HSE06 on r²SCAN geometries run on amorphous phase of In-Ga-Zn-O with 1:1:4 cation stoichiometry, O vacancy with one H 3.6 Å away (charge 0; as H on metal; the missing O was bonded to 2 In and 2 Zn; the metals nearest to the vacant site are In at 1.9 Å, In at 2.2 Å, Zn at 2.3 Å, Zn at 2.5 Å and In at 3.5 Å) (remark: not checked against measurements; a learned potential made the glass; it may ionize in a larger cell; this form is never the stable one in HSE06) finished: standard deviation of the complete electron paramagnetic resonance line shape from hyperfine coupling to indium, gallium and hydrogen nuclei = 280.6 mT, standard deviation of the full EPR spectrum due to In, Ga and H hyperfine splittings excluding the largest-contributing nucleus = 112.4 mT, effective fraction of the ~160-atom cell over which the spin is delocalised (participation ratio) = 0.051
DFT-r2SCAN run on a-GaZnO (Ga:Zn = 1:1), O vacancy with one H 3.2 Å away (charge 0; as H on metal; the missing O was bonded to 2 Ga and 1 Zn; the metals nearest to the vacant site are Ga at 1.6 Å, Zn at 1.7 Å, Zn at 2.6 Å, Ga at 3.1 Å and Ga at 3.2 Å) (remark: not checked against measurements; a learned potential made the glass; this form is never the stable one in HSE06) finished: standard deviation of the complete electron paramagnetic resonance line shape from hyperfine coupling to indium, gallium and hydrogen nuclei = 77.9 mT, standard deviation of the full EPR spectrum due to In, Ga and H hyperfine splittings excluding the largest-contributing nucleus = 2.2 mT, effective fraction of the ~160-atom cell over which the spin is delocalised (participation ratio) = 0.037